{"formula": "SiO2 (amorphous, 4.1 surface OH per nm²)", "case": "S atom (in a molecule with no bond to the surface; bonded to H and C; accepting an H bond from O) of intact adsorbed EtSH, coverage 0.69 per nm²", "xc": "r²SCAN on r²SCAN+rVV10 geometries", "remark": "one small patch, and a learned potential made the glass; the surface is metastable, as it has a lower form", "Bader charge of S (ground state) [e]": 0.02, "Bader charge of S (with the core hole, counting its charge) [e]": -0.03, "adsorbate's gain of Bader electrons with the core hole (which overstates the charge transfer)": 0.10}
{"formula": "pristine Cu(111)", "case": "S atom (bonded to 2 H, and to Cu of the surface) of intact adsorbed H2S, coverage 1.14 per nm²", "xc": "r²SCAN on r²SCAN+rVV10 geometries", "Bader charge of S (ground state) [e]": 0.07, "Bader charge of S (with the core hole, counting its charge) [e]": -0.15, "adsorbate's gain of Bader electrons with the core hole (which overstates the charge transfer)": 0.65}
{"formula": "monoclinic HfO2", "case": "substitutional fluorine on the oxygen site neighboring substitutional sulfur on the oxygen site, charge +1, on the O site with 3 Hf at 2.04 to 2.14 Å, atom: S with 5 Hf at 2.38 to 3.20 Å, 1 F at 2.65 Å and 7 O at 2.72 to 3.02 Å, part of the defect", "xc": "DFT-r2SCAN", "Bader charge of S (ground state) [e]": -1.11}
{"formula": "Ru", "sg": "P63/mmc", "case": "decohesion at a (0001) layer of sulfur atoms substituting for ruthenium, 3.95 S per nm² or 1 per 4 primitive cells of the plane, neutral cell, cut between atomic planes 2.13 Å apart, with S on the relaxed surface after cleaving", "xc": "DFT-r2SCAN", "Bader charge of S [e]": -0.52, "shortest S-Ru distance [Å]": 2.271, "height of S above the outermost host atom [Å]": 0.20}
{"formula": "clean RuAl(110)", "case": "S atom (bonded to H and C, and to 2 Ru of the surface) of intact adsorbed BuSH, coverage 1.00 per nm²", "xc": "r²SCAN on r²SCAN+rVV10 geometries", "remark": "at best metastable, as a reacted form is lower", "Bader charge of S (ground state) [e]": -0.09, "Bader charge of S (with the core hole, counting its charge) [e]": -0.30, "adsorbate's gain of Bader electrons with the core hole (which overstates the charge transfer)": 0.83}